Simulation summary

[r2SCAN+rVV10] Sc2Zr4O8Se2S [#156]: enthalpy of formation = -3.24 eV/atom
[DFT (r2SCAN)] PbNiF6 [#225]: enthalpy of formation = -2.12 eV/atom
[r2SCAN+rVV10] Ag2Ge2RuS5 [#9]: enthalpy of formation = -0.27 eV/atom
[DFT (r2SCAN)] CoIn2AlO6 [#38]: enthalpy of formation = -2.01 eV/atom
[DFT (r2SCAN)] Ni4Pd4Cu [#139]: enthalpy of formation = 0.02 eV/atom
[DFT (r2SCAN)] MnCo4InAl2 [#139]: enthalpy of formation = -0.17 eV/atom
[r2SCAN+rVV10] Ga5BiP4 [P1]: enthalpy of formation = -0.37 eV/atom
[r2SCAN+U] ZnNi2ZrO5 [#51]: enthalpy of formation = -2.14 eV/atom
[r2SCAN+rVV10] ScReAs3 [#62], treated as non-magnetic: enthalpy of formation = -0.48 eV/atom
[optB86b-vdW] Na2Hg2Te3 [R-3m]: enthalpy of formation = -0.41 eV/atom
[r2SCAN+rVV10] Sb3Te5 [#12]: enthalpy of formation = -0.11 eV/atom
[r2SCAN+U] SrCoO2F [P-1]: enthalpy of formation = -2.50 eV/atom